| Formula | Space group | Case | Method | Remark | Result |
|---|---|---|---|---|---|
| cubic FeBe4Si | F-43m, #216 | Ru substitutional on Fe, 1-in-8 replacement | r2SCAN | - | energy of substitution -1.2 eV |
| tetragonal AlMn | P4/mmm, #123 | Pb substitutional on Al, 1-in-16 replacement | PBEsol+DMFT | - | largest persistent d-electron local moment in the paramagnet 2.364 μB; maximum short-time (τ = 0) d-shell moment 2.825 μB |
| Hf4NiAl | P4/mcc | (101) surface, 6.1 Å film | HSE06 | doubtful: it includes the strain energy of another functional's geometry | surface energy per unit area 1.9 J m⁻² |
| Sc2Ag2C | R-3m | (10-11) surface, 11.2 Å film | HSE06 | doubtful: it includes the strain energy of another functional's geometry | surface energy per unit area 1.1 J m⁻² |
| cubic GaFe2Mn(110) surface | Fm-3m, #225 | film thickness 6.0 Å | PBEsol+DMFT | not the ground state | largest persistent d-electron local moment in the paramagnet 2.649 μB; maximum short-time (τ = 0) d-shell moment 3.078 μB |
| tetragonal CdPb4S5(110) surface | I4, #79 | film thickness 6.5 Å | HISS | - | calculated band gap 2.7 eV |
| cubic InCu6O8 | Fm-3m, #225 | C substitutional on O, x_C = 12.5% | PBEsol | - | D(E) averaged from about 0.4 eV below to about 0.4 eV above EF 0.402 states/eV per atom |
| triclinic ordered Hf0.75Zr0.25Se2 | P1, #1 | - | PBEsol | - | electron effective mass 0.55 m₀ |
| orthorhombic BiAu2In | Pmmn, #59 | neutral Au-on-Bi antisite, 32-atom supercell | r2SCAN | - | D(E) averaged from about 0.4 eV below to about 0.4 eV above EF 0.375 states/eV per atom |
| monoclinic AlAu3Ag4Cu | Cm, #8 | - | LDA | - | D(E) averaged from about 0.4 eV below to about 0.4 eV above EF 0.283 states/eV per atom |
| rhombohedral Sb2Se2Te | R3m, #160 | Ge substitutional on Te, 1-in-7 replacement | r²SCAN+rVV10 | - | energy of substitution 1.5 eV |
| tetragonal Ga9ScY2 | P4/mmm, #123 | neutral Ga vacancy defect (site 3 of 4), 48-atom supercell | PBEsol | - | D(E) averaged from about 0.4 eV below to about 0.4 eV above EF 0.376 states/eV per atom |
| tetragonal La5As4Bi | I4/mmm, #139 | neutral Bi self-interstitial, 30-atom supercell | PBEsol | - | D(E) averaged from about 0.4 eV below to about 0.4 eV above EF 0.241 states/eV per atom |
| rhombohedral Ga5Sr6N | R-3c, #167 | - | vdW-DF2 | - | D(E) averaged from about 0.4 eV below to about 0.4 eV above EF 0.434 states/eV per atom |
| rhombohedral Cu2PdSc4Mg(11-20) surface | R-3m, #166 | film thickness 7.0 Å | HSE06 | - | work function Φ 3.6 eV |
| La5SiTe4 | I4/m | Y substituting for La (next to 2 Si and 4 Te), 1 in 20 | HSE06 | - | D(E) averaged from about 0.4 eV below to about 0.4 eV above EF 0.441 states/eV per atom |